Task: estimate the DD-r2SCAN result for a complex of a native O interstitial and a H interstitial defect in low quartz (silicon(IV) oxide) (lowest formation energy configuration for each q) (remark: not checked against measurements).
Answer: lowest principal value of the elastic dipole (positive if it expands the crystal) (charge +1, Fermi level at the valence band top) 0.4 eV, middle principal value of the elastic dipole (positive if it expands the crystal) (charge +1, Fermi level at the valence band top) 1.9 eV and highest principal value of the elastic dipole (positive if it expands the crystal) (charge +1, Fermi level at the valence band top) 4.7 eV

Task: estimate the HSE06 result for Ga on Al's site next to a vacancy of Al in wurtzite AlN [P63mc] (in the lowest form on its migration path) (remark: a rival form or path lies close; not checked against measurements).
Answer: lowest principal value of the elastic dipole (positive if it expands the crystal) (charge -3, Fermi level at the valence band top) -9.4 eV, middle principal value of the elastic dipole (positive if it expands the crystal) (charge -3, Fermi level at the valence band top) 25.1 eV and highest principal value of the elastic dipole (positive if it expands the crystal) (charge -3, Fermi level at the valence band top) 25.1 eV

Q: What does DD-r2SCAN give for Li on Ga's site in wurtzite GaN [P63mc] (in its lowest form at each charge) (remark: not checked against measurements)?
A: The lowest principal value of the elastic dipole (positive if it expands the crystal) (charge -2, Fermi level at the valence band top) is 0.8 eV, the middle principal value of the elastic dipole (positive if it expands the crystal) (charge -2, Fermi level at the valence band top) is 0.8 eV and the highest principal value of the elastic dipole (positive if it expands the crystal) (charge -2, Fermi level at the valence band top) is 5.2 eV.

Q: What does r2SCAN give for F on O's site next to a vacancy of Y in cubic Y2O3 [Ia-3] (in its lowest form at each charge) (remark: not checked against measurements)?
A: The lowest principal value of the elastic dipole (positive if it expands the crystal) (charge -2, Fermi level at the valence band top) is 5.2 eV, the middle principal value of the elastic dipole (positive if it expands the crystal) (charge -2, Fermi level at the valence band top) is 7.2 eV and the highest principal value of the elastic dipole (positive if it expands the crystal) (charge -2, Fermi level at the valence band top) is 16.0 eV.

Task: estimate the r2SCAN result for interstitial P in 4H-SiC [P63mc] (in the lowest form on its migration path) (remark: a rival form or path lies close; not checked against measurements).
Answer: lowest principal value of the elastic dipole (positive if it expands the crystal) (charge -1, Fermi level at the valence band top) 24.4 eV, middle principal value of the elastic dipole (positive if it expands the crystal) (charge -1, Fermi level at the valence band top) 34.0 eV and highest principal value of the elastic dipole (positive if it expands the crystal) (charge -1, Fermi level at the valence band top) 40.7 eV

Q: What does HSE06 give for N on Si's site next to interstitial C in diamond cubic Si [Fd-3m] (in its lowest form at each charge)?
A: The lowest principal value of the elastic dipole (positive if it expands the crystal) (charge -1, Fermi level at the valence band top) is -24.8 eV, the middle principal value of the elastic dipole (positive if it expands the crystal) (charge -1, Fermi level at the valence band top) is -14.1 eV and the highest principal value of the elastic dipole (positive if it expands the crystal) (charge -1, Fermi level at the valence band top) is -3.5 eV.

Q: What does r2SCAN give for a complex of a N atom occupying an O lattice site and a Mg atom occupying a Hf lattice site in monoclinic hafnium(IV) oxide (lowest formation energy configuration for each q) (remark: the supercell may bias an open shell's anisotropy; not checked against measurements)?
A: The lowest principal value of the elastic dipole (positive if it expands the crystal) (charge 0) is -3.6 eV, the middle principal value of the elastic dipole (positive if it expands the crystal) (charge 0) is 0.8 eV and the highest principal value of the elastic dipole (positive if it expands the crystal) (charge 0) is 6.3 eV.

Task: estimate the HSE06 result for interstitial Mn in C [Fd-3m] (in the lowest form on its migration path) (remark: a doubtful electronic state; the same calculation in r2SCAN missed its lab check).
Answer: lowest principal value of the elastic dipole (positive if it expands the crystal) (charge +1, Fermi level at the valence band top) 30.2 eV, middle principal value of the elastic dipole (positive if it expands the crystal) (charge +1, Fermi level at the valence band top) 50.6 eV and highest principal value of the elastic dipole (positive if it expands the crystal) (charge +1, Fermi level at the valence band top) 50.6 eV

Task: estimate the HSE06 result for a complex of a H interstitial defect and a C atom occupying an O lattice site in monoclinic zirconium(IV) oxide [P2_1/c] (lowest formation energy configuration for each q) (remark: not checked against measurements).
Answer: lowest principal value of the elastic dipole (positive if it expands the crystal) (charge +1, Fermi level at the valence band top) -0.3 eV, middle principal value of the elastic dipole (positive if it expands the crystal) (charge +1, Fermi level at the valence band top) 5.6 eV and highest principal value of the elastic dipole (positive if it expands the crystal) (charge +1, Fermi level at the valence band top) 8.8 eV

Q: What does r2SCAN give for a complex of an O-site vacancy and a Ga atom occupying a Hf lattice site in hafnium zirconate (HfZrO4) [Pc] (ordered alloy, lowest-energy configuration for each charge state) (remark: the supercell may bias an open shell's anisotropy; not checked against measurements)?
A: The lowest principal value of the elastic dipole (positive if it expands the crystal) (charge +2, Fermi level at the valence band top) is -8.5 eV, the middle principal value of the elastic dipole (positive if it expands the crystal) (charge +2, Fermi level at the valence band top) is -3.0 eV and the highest principal value of the elastic dipole (positive if it expands the crystal) (charge +2, Fermi level at the valence band top) is -0.6 eV.

Q: What does DD-r2SCAN give for a complex of a N-site vacancy and a B atom occupying a Si lattice site in beta-trisilicon tetranitride (lowest formation energy configuration for each q) (remark: not checked against measurements)?
A: The lowest principal value of the elastic dipole (positive if it expands the crystal) (charge +2, Fermi level at the valence band top) is -16.0 eV, the middle principal value of the elastic dipole (positive if it expands the crystal) (charge +2, Fermi level at the valence band top) is 3.0 eV and the highest principal value of the elastic dipole (positive if it expands the crystal) (charge +2, Fermi level at the valence band top) is 10.6 eV.

Task: estimate the HSE06 result for a Pt interstitial defect in monoclinic gallium sesquioxide (in the lowest-energy configuration along its migration path) (remark: a rival form or path lies close; not checked against measurements).
Answer: lowest principal value of the elastic dipole (positive if it expands the crystal) (charge +2, Fermi level at the valence band top) 10.3 eV, middle principal value of the elastic dipole (positive if it expands the crystal) (charge +2, Fermi level at the valence band top) 22.4 eV and highest principal value of the elastic dipole (positive if it expands the crystal) (charge +2, Fermi level at the valence band top) 31.7 eV